Crystal, Symmetry, Case, Method, Remark, Largest spin moment on one atom [μB], lab value
Co2TeO3Cl2, P21/m, "sheet, 2 layers", HISS, -, 2.685, -
FeNb2O6, C2/m, -, hybrid DFT (HSE06), -, 3.705, "FeNb2O6 (Pbcn): ordered moment = 3.87 μB (for Fe, 4.2 K)"
TlMnSbI6(11-20) surface, No. 149, 11.3 Å slab, DFT-PBEsol, -, 4.394, -
KMnF3, -, "slab model of the (100) surface, ~9 Å thick", DFT-PBEsol, not the ground state, 4.338, -
SiO2, No. 182, "rhenium at the silicon position (ReSi), 25% Re doping", LAK, "doubtful: differences from other cells or methods may come from unequal k-meshes, smearings or other settings", 0.830, -
NiSb2O6, P42/mnm, "(100) surface, 7.0 Å film", DFT (r2SCAN), -, 1.683, -
CsVMo2O8(10-10) surface, No. 164, 14.7 Å slab, DFT (r2SCAN), -, 1.509, -
NiSb15Te12, No. 8, -, DFT (r2SCAN), doubtful, 0.156, -
MgNi4O8, No. 166, -, WC, not the ground state, 1.544, -
CuHgF5, No. 12, -, r²SCAN+D3(BJ), -, 1.128, -
Cs2RhF4Cl2(100) surface, No. 139, 3.5 Å slab, DFT-PBEsol, -, 0.614, -
Sc2MnTeO8, No. 65, -, LDA+U, -, 3.016, -
CsFeS2O8, No. 147, -, DFT (LDA), not the ground state, 4.147, -
Hf2FePtSb2, I-42d, "neutral Fe-on-Sb antisite, 24-atom cell", DFT-PBEsol, -, 2.809, -
TiPt4Se8Te2, No. 156, -, HSE06+D3(BJ), -, 0.095, -
Ca2MnSnSe4, P2/m, "neutral Sn-on-Se antisite (next to 3 Ca, 1 Mn and 2 Sn), 32-atom cell", DD-RSH-CAM, -, 4.667, -